Simulation summary

amorphous InGaZnO4 generated with a cooling rate of 270 K/ps, Ga atom (bonded to 4 O at 1.82 to 1.87 Å), pristine structure from quench run 3 / r2SCAN (remark: such values missed their lab check; a learned potential made the glass) / quadrupole coupling C_Q of ⁷¹Ga 8.4 MHz / field-gradient asymmetry η 0.41
a-In–Ga–Zn–O with cation ratio In:Ga:Zn = 1:2:1, Ga atom (bonded to 4 O; to 5 O without the defect; 2.62 Å from the defect) at an O vacancy holding one H (charge -1; as H on metal; the missing O was bonded to 3 Ga; nearest metals In at 1.6 Å, Zn at 1.7 Å, In at 2.6 Å, Ga at 2.7 Å and Zn at 3.9 Å) / LAK on r²SCAN geometries (remark: such values missed their lab check; a learned potential made the glass; metals trap two of the electrons, and in HSE06 such forms are almost never as stable as charge +1) / quadrupole coupling C_Q of ⁷¹Ga -13.7 MHz
amorphous ternary oxide containing gallium and zinc in a mole ratio of 2 to 1, Ga atom (bonded to 4 O; 3.24 Å from the defect) at interstitial H (charge -1; as H on metal; nearest metals Ga at 1.7 Å, Ga at 1.8 Å, Ga at 3.2 Å, Ga at 3.3 Å and Ga at 3.6 Å) / LAK on r²SCAN geometries (remark: such values missed their lab check; a learned potential made the glass; usually not the lowest form at this charge; includes a lasting rearrangement of the glass) / quadrupole coupling C_Q of ⁷¹Ga 15.0 MHz
amorphous ternary oxide containing indium and gallium in a mole ratio of 1 to 1, Ga atom (bonded to 4 O; 2.68 Å from the defect) at an O vacancy holding one H (charge +1; as H on metal; the missing O was bonded to 1 In and 3 Ga; nearest metals Ga at 1.8 Å, In at 2.0 Å, Ga at 2.5 Å, Ga at 2.7 Å and Ga at 3.0 Å) / HSE06 on r²SCAN geometries (remark: such values missed their lab check; a learned potential made the glass) / quadrupole coupling C_Q of ⁷¹Ga 19.5 MHz
a-In–Ga–Zn–O with cation ratio In:Ga:Zn = 2:1:1, Ga atom (bonded to 5 O; 3.97 Å from the defect) at an O vacancy (charge 0; the missing O was bonded to 3 In and 1 Zn; nearest metals In at 1.8 Å, In at 2.0 Å, Zn at 2.1 Å, In at 2.6 Å and Ga at 3.3 Å) / r2SCAN (remark: such values missed their lab check; a learned potential made the glass) / quadrupole coupling C_Q of ⁷¹Ga -13.9 MHz / field-gradient asymmetry η 0.27
a-In–Ga–Zn–O with cation ratio In:Ga:Zn = 1:3:2, Ga atom (bonded to 4 O at 1.79 to 1.90 Å), pristine structure from quench run 7 / r2SCAN (remark: such values missed their lab check; a learned potential made the glass) / quadrupole coupling C_Q of ⁷¹Ga -19.6 MHz / field-gradient asymmetry η 0.62
amorphous Ga-Zn oxide (Ga:Zn = 1:5), Ga atom (bonded to 4 O; 2.66 Å from the defect) at an O vacancy (charge +2; the missing O was bonded to 1 Ga and 3 Zn; nearest metals Zn at 2.3 Å, Zn at 2.4 Å, Ga at 2.7 Å, Zn at 2.7 Å and Zn at 3.2 Å) / HSE06 on r²SCAN geometries (remark: such values missed their lab check; a learned potential made the glass) / quadrupole coupling C_Q of ⁷¹Ga 23.1 MHz
amorphous Ga2O3 (a-Ga2O3), Ga atom (bonded to 4 O; 3.43 Å from the defect) (the higher in coupling of 2 such) at an O vacancy holding one H (charge -1; as H on metal; the missing O was bonded to 4 Ga; nearest metals Ga at 1.2 Å, Ga at 1.5 Å, Ga at 3.2 Å, Ga at 3.4 Å and Ga at 3.4 Å) / LAK on r²SCAN geometries (remark: such values missed their lab check; a learned potential made the glass; metals trap two of the electrons, and in HSE06 such forms are almost never as stable as charge +1) / quadrupole coupling C_Q of ⁷¹Ga 9.7 MHz
a-In–Ga–Zn–O with cation ratio In:Ga:Zn = 1:1:2, Ga atom (bonded to 4 O; 3.81 Å from the defect) at interstitial H (charge +1; as a hydroxyl; nearest metals Zn at 2.5 Å, Zn at 2.6 Å, In at 2.7 Å, In at 2.8 Å and Ga at 2.9 Å) / HSE06 on r²SCAN geometries (remark: such values missed their lab check; a learned potential made the glass; includes a lasting rearrangement of the glass) / quadrupole coupling C_Q of ⁷¹Ga 13.4 MHz
amorphous In-Ga-Zn oxide (In:Ga:Zn = 4:2:3), Ga atom (bonded to 4 O; 3.78 Å from the defect) (the higher in coupling of 2 such) at an O vacancy (charge 0; the missing O was bonded to 2 In and 1 Ga; nearest metals Ga at 1.4 Å, In at 1.8 Å, In at 2.3 Å, Zn at 2.7 Å and Zn at 3.4 Å) / HSE06 on r²SCAN geometries (remark: such values missed their lab check; a learned potential made the glass) / quadrupole coupling C_Q of ⁷¹Ga 18.3 MHz
amorphous ternary oxide containing indium and gallium in a mole ratio of 3 to 1, Ga atom (with a share of the trapped electrons; neighbours O at 1.87, 2.00, 2.04 and 2.08 Å; nearest metal In at 2.64 Å; 1.99 Å from the defect) at an O vacancy (charge 0; the missing O was bonded to 1 In and 2 Ga; nearest metals Ga at 2.0 Å, In at 2.0 Å, Ga at 2.7 Å, Ga at 3.2 Å and In at 3.5 Å) / r2SCAN (remark: such values missed their lab check; a learned potential made the glass) / quadrupole coupling C_Q of ⁷¹Ga -10.4 MHz / field-gradient asymmetry η 0.18
amorphous In-Ga-Zn oxide (In:Ga:Zn = 3:1:2), Ga atom (neighbours O at 1.83, 1.85 and 1.86 Å; H at 1.60 Å; nearest metal Ga at 3.10 Å; 1.6 Å from the defect) at an O vacancy holding one H (charge +1; as H on metal; the missing O was bonded to 2 In and 1 Ga; nearest metals Ga at 1.8 Å, In at 2.2 Å, In at 2.4 Å, Ga at 3.4 Å and Zn at 3.5 Å) / r2SCAN (remark: such values missed their lab check; a learned potential made the glass) / quadrupole coupling C_Q of ⁷¹Ga 7.6 MHz / field-gradient asymmetry η 0.57
a-In–Ga–Zn–O with cation ratio In:Ga:Zn = 3:1:1, Ga atom (bonded to 4 O; 3.38 Å from the defect) at interstitial H (charge +1; as a hydroxyl; nearest metals In at 2.4 Å, In at 2.8 Å, Zn at 2.8 Å, In at 2.8 Å and In at 2.9 Å) / LAK on r²SCAN geometries (remark: such values missed their lab check; a learned potential made the glass) / quadrupole coupling C_Q of ⁷¹Ga 23.1 MHz
a-In–Ga–Zn–O with cation ratio In:Ga:Zn = 4:1:1, Ga atom (bonded to 4 O and 1 H; to 5 O without the defect; 1.93 Å from the defect) at an O vacancy holding one H (charge +1; as H on metal; the missing O was bonded to 2 In and 2 Ga; nearest metals Ga at 1.8 Å, Ga at 2.0 Å, In at 2.3 Å, In at 2.4 Å and Ga at 3.4 Å) / LAK on r²SCAN geometries (remark: such values missed their lab check; a learned potential made the glass) / quadrupole coupling C_Q of ⁷¹Ga 37.5 MHz
amorphous ternary oxide containing gallium and zinc in a mole ratio of 1 to 2, Ga atom (with a share of the trapped electrons; neighbours O at 1.82, 1.89 and 1.89 Å; nearest metal Ga at 2.52 Å; 1.57 Å from the defect) at an O vacancy (charge 0; the missing O was bonded to 2 Ga and 1 Zn; nearest metals Ga at 1.5 Å, Ga at 1.6 Å, Zn at 2.0 Å, Zn at 2.7 Å and Zn at 3.6 Å) / r2SCAN (remark: such values missed their lab check; a learned potential made the glass) / quadrupole coupling C_Q of ⁷¹Ga -13.3 MHz / field-gradient asymmetry η 0.71
amorphous ternary oxide containing gallium and zinc in a mole ratio of 5 to 1, Ga atom (bonded to 4 O; 2.55 Å from the defect) at interstitial H (charge -1; as H on metal; nearest metals Ga at 1.7 Å, Ga at 2.0 Å, Ga at 2.5 Å, Zn at 2.9 Å and Ga at 3.1 Å) / HSE06 on r²SCAN geometries (remark: such values missed their lab check; a learned potential made the glass; usually not the lowest form at this charge) / quadrupole coupling C_Q of ⁷¹Ga -14.9 MHz
amorphous In-Ga-Zn oxide (In:Ga:Zn = 2:2:1), Ga atom (bonded to 4 O; 3.94 Å from the defect) at interstitial H (charge -1; as a hydroxyl; nearest metals Zn at 2.5 Å, In at 2.6 Å, In at 2.6 Å, Zn at 2.9 Å and Ga at 3.0 Å) / HSE06 on r²SCAN geometries (remark: such values missed their lab check; a learned potential made the glass; metals trap two of the electrons, and in HSE06 such forms are almost never as stable as charge +1; includes a lasting rearrangement of the glass) / quadrupole coupling C_Q of ⁷¹Ga -18.5 MHz
amorphous In-Ga oxide (In:Ga = 1:5), Ga atom (bonded to 4 O; 2.82 Å from the defect) at interstitial H (charge +1; as a hydroxyl; nearest metals Ga at 2.4 Å, Ga at 2.5 Å, In at 2.7 Å, Ga at 2.8 Å and Ga at 3.0 Å) / r2SCAN (remark: such values missed their lab check; a learned potential made the glass) / quadrupole coupling C_Q of ⁷¹Ga 19.7 MHz / field-gradient asymmetry η 0.56
a-In–Ga–Zn–O with cation ratio In:Ga:Zn = 2:3:1, Ga atom (bonded to 4 O at 1.83 to 1.90 Å), pristine structure from quench run 1 / r²SCAN with semicore states (remark: such values missed their lab check; a learned potential made the glass) / quadrupole coupling C_Q of ⁷¹Ga 7.9 MHz
a-In–Ga–Zn–O with cation ratio In:Ga:Zn = 1:4:1, Ga atom (bonded to 4 O; 3.55 Å from the defect) at an O vacancy (charge +2; the missing O was bonded to 1 In and 2 Ga; nearest metals Ga at 1.7 Å, Ga at 2.1 Å, In at 2.8 Å, Zn at 3.0 Å and Ga at 3.4 Å) / r2SCAN (remark: such values missed their lab check; a learned potential made the glass) / quadrupole coupling C_Q of ⁷¹Ga 34.4 MHz / field-gradient asymmetry η 0.05
a-In–Ga–Zn–O with cation ratio In:Ga:Zn = 2:1:3, Ga atom (bonded to 5 O; 2.45 Å from the defect) at interstitial H (charge -1; as a hydroxyl; nearest metals Ga at 2.4 Å, Zn at 2.5 Å, Zn at 2.5 Å, In at 2.5 Å and Zn at 2.6 Å) / LAK on r²SCAN geometries (remark: such values missed their lab check; a learned potential made the glass; it may ionize in a larger cell; metals trap two of the electrons, and in HSE06 such forms are almost never as stable as charge +1; includes a lasting rearrangement of the glass) / quadrupole coupling C_Q of ⁷¹Ga -24.8 MHz
amorphous ternary oxide containing gallium and zinc in a mole ratio of 1 to 1, Ga atom (bonded to 4 O; to 5 O without the defect; 2.12 Å from the defect) at an O vacancy (charge +2; the missing O was bonded to 1 Ga and 3 Zn; nearest metals Ga at 2.1 Å, Zn at 2.2 Å, Zn at 2.2 Å, Zn at 2.2 Å and Ga at 3.0 Å) / LAK on r²SCAN geometries (remark: such values missed their lab check; a learned potential made the glass; includes a lasting rearrangement of the glass) / quadrupole coupling C_Q of ⁷¹Ga -24.5 MHz